DFT results

- Ga4Pt3MnLa2 in #115: r²SCAN largest spin moment within a sphere 3.87 μB
- FeAgF5 in #15: r²SCAN+U largest spin moment within a sphere 4.01 μB, mean spin splitting in the top 1 eV of filled states 0.015 eV, mean spin splitting in the bottom 1 eV of empty states 0.024 eV, best other order less best altermagnet 11 meV per magnetic atom